DFT-HSE06 predicts that LuN₄Sr₂Ta [No. 10] has a calculated band gap E_g of 0.54 eV. r²SCANh predicts that Li5TlO3 [P3m1] has a calculated band gap E_g of 2.25 eV.